crystal; space group; theory; result
BaMg4Cu; #51; r²SCAN; "mean Bader basin volume (Ba) 33.2 Å³; mean Bader basin volume (Mg) 18.5 Å³; mean Bader basin volume (Cu) 51.1 Å³"
Cs2HgH2Br6; #12; r²SCAN+rVV10; "mean Bader basin volume (Cs) 40.5 Å³; mean Bader basin volume (Hg) 21.5 Å³; mean Bader basin volume (H) 4.7 Å³; mean Bader basin volume (Br) 38.5 Å³"
La2Ir4CuSi3; #115; r²SCAN; "mean Bader basin volume (La) 19.3 Å³; mean Bader basin volume (Ir) 22.5 Å³; mean Bader basin volume (Cu) 12.2 Å³; mean Bader basin volume (Si) 11.7 Å³"
Cs3Ag2PdF9; #164; r²SCAN; "mean Bader basin volume (Cs) 31.2 Å³; mean Bader basin volume (Ag) 16.5 Å³; mean Bader basin volume (Pd) 11.6 Å³; mean Bader basin volume (F) 13.7 Å³"
RbSr4(BO3)3; #40; r²SCAN; "mean Bader basin volume (Rb) 22.6 Å³; mean Bader basin volume (Sr) 15.9 Å³; mean Bader basin volume (B) 1.6 Å³; mean Bader basin volume (O) 15.5 Å³"
Pu2BrF4; #166; r²SCAN+U; "mean Bader basin volume (Pu) 19.6 Å³; mean Bader basin volume (Br) 32.6 Å³; mean Bader basin volume (F) 12.5 Å³"
La3NiAg; C2/m; r²SCAN; "mean Bader basin volume (La) 27.7 Å³; mean Bader basin volume (Ni) 23.9 Å³; mean Bader basin volume (Ag) 31.4 Å³"
RbV2O4(IO3)3; Ima2; r²SCAN; "mean Bader basin volume (Rb) 27.9 Å³; mean Bader basin volume (V) 6.5 Å³; mean Bader basin volume (I) 15.3 Å³; mean Bader basin volume (O) 15.3 Å³"